DFT results

Crystal & Symmetry & Case & Theory & Remark & Result \\
\hline
a single Mn adatom on bare Ge(100), with buckled dimers (p(2×2)) & - & including any reaction with the surface & rev-vdW-DF2 & the same calculation in r2SCAN+rVV10 missed its lab check; an atom lies within the surface; it reacts with the surface, and a lower structure may well be missing & E_bind vs. free atom (> 0 if bound) 2.66 eV \\
the gas-phase dissociation YMe3 → YMe2 + CH3 & - & - & B2GP-PLYP-D3(BJ)//ωB97X-D3(BJ) & not checked against measurements & bond dissociation energy at 0 K 2.70 eV \\
non-crystalline HfO2 with 6.7 surface OH groups per square nanometer & - & (cyclopentadienyl)tris(dimethylamido)hafnium adsorbed on a full inhibitor layer of trichloro(propyl)silane (bound by Si(nPr)Cl3 + H* → SiC3H7Cl2* + HCl; 2.5 per nm²), 1.19 nm² cell & transition-state theory on optB88-vdW//r2SCAN+rVV10 & not checked against measurements; one patch of a glass that a learned potential made; with estimated vibrations & Arrhenius activation energy for molecular desorption (250 °C) 0.97 eV; log10 of the molecular desorption rate constant in s⁻¹ at 150 °C 7.6; log10 of the molecular desorption rate constant in s⁻¹ at 250 °C 9.8; log10 of the molecular desorption rate constant in s⁻¹ at 350 °C 11.3 \\
beta-Si3N4 & P6_3/m & rhodium replacing silicon (Rh_Si), net spin 1 μB at charge -2 and 0 μB at charge -3, in a metastable form at charge -2 & HISS & one charge is never the lowest (negative U); the spin is unsure; a lower electronic state was found; such values missed their lab check & vertical transition energy for radiative electron capture, initial charge state -2 0.21 eV; vertical photoionisation energy for electron release from charge state -3 3.38 eV; Eem^vert (h⁺ capture, initial q = -3) 3.25 eV; vertical hole photoionization energy of the defect in charge state -2 6.42 eV \\
the gas-phase ion-pair formation e⁻ + RuOF2 → RuF2⁺ + O⁻ + e⁻ & - & - & r2SCAN-D4//ωB97X-D3(BJ) & not checked against measurements & Eth (thermochemical, 0 K) 13.19 eV \\
C54 TiSi2 & - & sulfur replacing silicon (S_Si) & RPBE & not checked against measurements & relaxation volume -0.7 Å³; strain derivative of the formation energy under tensile biaxial strain in the (001) plane 2 meV/%; strain derivative of the defect formation energy under uniaxial tension along [100] 3 meV/% \\
bare tetragonal W2N(001), of the β-Mo2N type & - & reaction H2 → H* + H* (with one H going to the surface's N), 1.46 nm² cell & RPBE//r2SCAN+rVV10 & not checked against measurements; its electronic state is in doubt; the slab has a lower form & energy of the adsorbed products relative to the separated reactants, with surface annealing -0.18 eV \\
isolated neutral Ag–In diatomic system & - & lowest electronic state found, positive if the In end is positive & scalar-relativistic r2SCAN & - & dipole moment at R = 2.4 Å 0.77 D \\
non-crystalline SiO2 with 4.1 surface OH groups per square nanometer & - & reaction O-H* + SiMe2(nOct)(NMe2) → O-SiMe2(nOct)* + HNMe2 (SiMe2(nOct)(NMe2) = (dimethylamino)dimethyl(octyl)silane), 2.90 nm² cell, gas at 10 Pa & transition-state theory on HSE06-D3(BJ)//r2SCAN+rVV10 & r2SCAN+rVV10 missed its lab check on sticking probabilities; a lower path may exist; no saddle was found; one patch of a glass that a learned potential made; the slab has a lower form & log10 of the reaction probability at 250 °C -2.8 \\
gas-phase dissociative ionization e⁻ + InHEt2 → InEt2 + H⁺ + 2 e⁻ & - & - & B2GP-PLYP-D3(BJ)//ωB97X-D3(BJ) & not checked against measurements & Eth (thermochemical, 0 K) 16.45 eV \\
amorphous In-Ga-Zn-O (In:Ga:Zn = 1:2:1) & - & O atom (bonded to 2 Ga and 1 Zn at 1.87 to 2.01 Å), defect-free, quenched sample 1 & r²SCAN & such values missed their lab check; a learned potential made the glass & ¹⁷O NMR quadrupolar coupling parameter C_Q 4.26 MHz; asymmetry parameter of the nuclear quadrupole interaction 0.82 \\
bare Rh(111) & - & Cl atom (in AlCl2; bonded to Al, and to Rh of the surface) of reacted AlCl3 (split into AlCl2 (on Rh) and Cl (on Rh)), coverage 1.01 per nm² & RPBE ΔSCF on r2SCAN+rVV10 geometries & its lab check passed, but had no case like this; other products may be lower & chlorine 2p3/2 electron binding energy below the Fermi level after calibration against a single experimental peak 198.57 eV \\